Computed values

We ran DFT (r2SCAN) on GaCu$_2$Se$_2$S (No. 9) and found that its field gradient Vzz (Ga) is -2.69 ×10²¹ V/m², its field gradient's asymmetry (Ga) is 0.80, its quadrupole coupling size (Ga) is 11.1 MHz, its highest NQR line (Ga) is 6.12 MHz, its field gradient Vzz (S) is 5.60 ×10²¹ V/m² and its field gradient's asymmetry (S) is 0.12.
We ran DFT (r2SCAN) on AuIrCa$_6$Sr$_2$ (No. 225) and found that its field gradient Vzz (Sr) is 0.00 ×10²¹ V/m², its field gradient Vzz (Ca) is -4.08 ×10²¹ V/m², its field gradient's asymmetry (Ca) is 0.00, its quadrupole coupling size (Ca) is 4.03 MHz, its highest NQR line (Ca) is 0.863 MHz and its field gradient Vzz (Ir) is 0.00 ×10²¹ V/m².
We ran DFT (r2SCAN) on Cu2Cr3HfS8 (Pmna) and found that its field gradient Vzz (Cu) is -0.84 ×10²¹ V/m², its field gradient's asymmetry (Cu) is 0.14, its quadrupole coupling size (Cu) is 4.48 MHz, its highest NQR line (Cu) is 2.25 MHz, its field gradient Vzz (Hf) is 2.89 ×10²¹ V/m² and its field gradient's asymmetry (Hf) is 0.04.
When GaZn$_3$Pt$_3$ (No. 166) is calculated with DFT (r2SCAN), the field gradient Vzz (Zn) is 7.48 ×10²¹ V/m², the field gradient's asymmetry (Zn) is 0.19, the quadrupole coupling size (Zn) is 22.1 MHz, the highest NQR line (Zn) is 6.57 MHz, the field gradient Vzz (Ga) is 8.37 ×10²¹ V/m² and the field gradient's asymmetry (Ga) is 0.00.